Calculated properties

SrAu9Al3 [C2/m]; r2SCAN meta-GGA; abs. cross section per particle volume (small sphere in water, 400–700 nm) 21 μm²/μm³; abs. cross section per particle volume (small sphere in water, 700–1350 nm) 3.2 μm²/μm³
Co3Ge [P63/mmc]; r2SCAN meta-GGA; abs. cross section per particle volume (small sphere in water, 400–700 nm) 16 μm²/μm³; abs. cross section per particle volume (small sphere in water, 700–1350 nm) 4.6 μm²/μm³
Mg3Ir2Cu [Cmmm]; r2SCAN meta-GGA; abs. cross section per particle volume (small sphere in water, 400–700 nm) 19 μm²/μm³; abs. cross section per particle volume (small sphere in water, 700–1350 nm) 3.8 μm²/μm³
Fe2Ir3 [R-3m]; r2SCAN meta-GGA; abs. cross section per particle volume (small sphere in water, 400–700 nm) 10 μm²/μm³; abs. cross section per particle volume (small sphere in water, 700–1350 nm) 2.4 μm²/μm³
hexagonal LaAuZn [P63/mmc, #194]; r2SCAN meta-GGA; abs. cross section per particle volume (small sphere in water, 400–700 nm) 30 μm²/μm³; abs. cross section per particle volume (small sphere in water, 700–1350 nm) 4.3 μm²/μm³
tetragonal SrAg4Ga2 [P42/mnm, #136]; r2SCAN meta-GGA; abs. cross section per particle volume (small sphere in water, 400–700 nm) 20 μm²/μm³; abs. cross section per particle volume (small sphere in water, 700–1350 nm) 4.7 μm²/μm³
Nb2NiSe4S2 [C2/m]; r2SCAN+rVV10; abs. cross section per particle volume (small sphere in water, 400–700 nm) 9.9 μm²/μm³; abs. cross section per particle volume (small sphere in water, 700–1350 nm) 3.7 μm²/μm³
GdScGe [I4/mmm]; r2SCAN meta-GGA; abs. cross section per particle volume (small sphere in water, 400–700 nm) 16 μm²/μm³; abs. cross section per particle volume (small sphere in water, 700–1350 nm) 4.5 μm²/μm³
Sc2PtGa2 [P4/mbm]; r2SCAN meta-GGA; abs. cross section per particle volume (small sphere in water, 400–700 nm) 16 μm²/μm³; abs. cross section per particle volume (small sphere in water, 700–1350 nm) 7.3 μm²/μm³
D022-TiGa3; r2SCAN meta-GGA; abs. cross section per particle volume (small sphere in water, 400–700 nm) 7.4 μm²/μm³; abs. cross section per particle volume (small sphere in water, 700–1350 nm) 4.5 μm²/μm³
orthorhombic YZnGa2 [Cmcm, #63]; r2SCAN meta-GGA; abs. cross section per particle volume (small sphere in water, 400–700 nm) 11 μm²/μm³; abs. cross section per particle volume (small sphere in water, 700–1350 nm) 4.5 μm²/μm³
orthorhombic SrIrIn2Ga2 [Pmma, #51]; r2SCAN meta-GGA; abs. cross section per particle volume (small sphere in water, 400–700 nm) 12 μm²/μm³; abs. cross section per particle volume (small sphere in water, 700–1350 nm) 3.9 μm²/μm³
Zr2Ta3Fe [P63/mmc]; r2SCAN meta-GGA; abs. cross section per particle volume (small sphere in water, 400–700 nm) 13 μm²/μm³; abs. cross section per particle volume (small sphere in water, 700–1350 nm) 3.6 μm²/μm³
tetragonal SrCu2P4 [I4/mmm, #139]; r2SCAN meta-GGA; abs. cross section per particle volume (small sphere in water, 400–700 nm) 11 μm²/μm³; abs. cross section per particle volume (small sphere in water, 700–1350 nm) 8.8 μm²/μm³
tetragonal Ca4Mg3Au [P4/mmm, #123]; r2SCAN meta-GGA; abs. cross section per particle volume (small sphere in water, 400–700 nm) 36 μm²/μm³; abs. cross section per particle volume (small sphere in water, 700–1350 nm) 6.4 μm²/μm³
NiZn7 [Fm-3m]; r2SCAN meta-GGA; abs. cross section per particle volume (small sphere in water, 400–700 nm) 11 μm²/μm³; abs. cross section per particle volume (small sphere in water, 700–1350 nm) 3.2 μm²/μm³
tetragonal MgTi4Ru5 [P4/mmm, #123]; r2SCAN meta-GGA; abs. cross section per particle volume (small sphere in water, 400–700 nm) 7.0 μm²/μm³; abs. cross section per particle volume (small sphere in water, 700–1350 nm) 4.7 μm²/μm³
trigonal Pt3CuAu2 [P-3m1, #164]; r2SCAN meta-GGA; abs. cross section per particle volume (small sphere in water, 400–700 nm) 18 μm²/μm³; abs. cross section per particle volume (small sphere in water, 700–1350 nm) 3.8 μm²/μm³
CaFe3Si2 [P63/mmc]; r2SCAN meta-GGA; abs. cross section per particle volume (small sphere in water, 400–700 nm) 21 μm²/μm³; abs. cross section per particle volume (small sphere in water, 700–1350 nm) 5.7 μm²/μm³
tetragonal Zr2MnAu [P4/mmm, #123]; r2SCAN meta-GGA; abs. cross section per particle volume (small sphere in water, 400–700 nm) 19 μm²/μm³; abs. cross section per particle volume (small sphere in water, 700–1350 nm) 5.4 μm²/μm³
monoclinic Nb2NiTe6 [C2/m, #12]; r2SCAN+rVV10; abs. cross section per particle volume (small sphere in water, 400–700 nm) 12 μm²/μm³; abs. cross section per particle volume (small sphere in water, 700–1350 nm) 4.3 μm²/μm³
orthorhombic Sc5TiCu6 [Immm, #71]; r2SCAN meta-GGA; abs. cross section per particle volume (small sphere in water, 400–700 nm) 24 μm²/μm³; abs. cross section per particle volume (small sphere in water, 700–1350 nm) 8.5 μm²/μm³
ZrTaW4 [F-43m]; r2SCAN meta-GGA; abs. cross section per particle volume (small sphere in water, 400–700 nm) 8.0 μm²/μm³; abs. cross section per particle volume (small sphere in water, 700–1350 nm) 3.3 μm²/μm³
rhombohedral IrPd3Al4 [R3, #146]; r2SCAN meta-GGA; abs. cross section per particle volume (small sphere in water, 400–700 nm) 17 μm²/μm³; abs. cross section per particle volume (small sphere in water, 700–1350 nm) 6.0 μm²/μm³